DFT results

Mg2Sn2AsP3 (space group C2), (11-1) surface, against: TiO2 by r2SCAN+rVV10 (remark: about 0.7 eV less on a face of like energy) -> semilocal ionization energy 5.54 eV, CBM depth below vacuum (semi-local functional) 3.97 eV
Pb2MnReO6 (space group C2/m) by DFT-r2SCAN -> volumetric mass density 9.63 g/cm^3, formation energy with respect to competing phases 45 meV/atom, atomization energy per atom 4.94 eV/atom, N(E_F) 0.25 per eV per atom
RbSH (rubidium hydrosulfide) (space group P21/m), (111) surface by r2SCAN+rVV10 -> specific surface energy 0.23 J/m^2
CaLu7Nb8C16 (space group P-1) by DFT-r2SCAN -> modulus of elasticity in shear 160 GPa, E 384 GPa
cubic BaZrO3 (space group Pm-3m), (100) surface by DD-RSH-CAM, as a correction to r2SCAN+rVV10 (remark: from the mean of two faces 1.6 eV apart) -> ionization energy (IE) calculated with the DD-RSH-CAM hybrid functional 6.05 eV, DD-RSH-CAM electron affinity 0.21 eV
YZn3Ga (space group I4mm) by r2SCAN+rVV10 -> computed E_g 0.00 eV
Mg3BiSb (space group P3m1) by DFT-HSE06 -> magnetic moment per atom 0.00 μ_B/atom
ZrBr (zirconium monobromide) (space group R-3m) by r2SCAN+D4 -> magnetic moment per atom 0.00 μ_B/atom
CF-type monocalcium aluminate by r2SCAN+rVV10 -> E_form -3.36 eV/atom; vs lab value: CaAl2O4 (amorphous): formation enthalpy -550 kcal/mol, or -3.41 eV/atom
Y3PtGe2 (space group Pnma) by DFT-r2SCAN -> mean atomic volume 23.5 Å³ per atom
Sc3SiTe2 (space group C2/m), (131) surface by RPBE -> ΔE_ads of undissociated NH3 at the RPBE level -0.76 eV
Na12Co4GeO4(CO3)4(PO4)3 (space group P1) by r2SCAN+U -> bulk modulus B_0 69 GPa
ZnInGaSe4 (103) surface (space group I-4) by r2SCAN+rVV10 -> specific surface energy 0.66 J/m^2
ScMg11Hg (space group C2/m), H(i) center by DFT-r2SCAN -> binding energy of a single interstitial H atom 0.22 eV, change in cell volume induced by one extra hydrogen atom 0.5 Å^3, Δμ_tot of the cell upon incorporation of a single H atom 0.00 Bohr magnetons
Mg2HgTe3 (space group Cc) by DFT-r2SCAN -> E_form -0.76 eV/atom
TbPt2Al (space group P63/mmc) by DFT-r2SCAN -> modulus of elasticity in shear 50 GPa, E 134 GPa